Simulation summary

Formula  Symmetry  Method  Electron effective mass [m₀]
BaIn2Te4  P4/nbm, #125  MS-PBEl  0.28